According to LDA+U, FeTaO$_{4}$ (iron orthotantalate) in P2/c has a net moment of 0.83 μB per atom.
According to PBEsol, C1 Ge1 Mn2 Y1 in Cmcm (spins antiparallel between neighbouring (100) planes) has a net moment of 0.00 μB per atom.
According to PBE, S5 Ta1 V1 in Pm (at 1 gigapascals) has a net moment of 0.03 μB per atom.
At the PBE level, Fe in I4/mmm (+0.8% biaxial strain in the (001) plane) shows a net moment of 0.00 μB per atom. When Fe (bct, I4/mmm) is measured, the saturation moment per atom is 2.2 μB (40 K, 0.8 nm film on MgO(001), Au capped, polarised neutron reflection).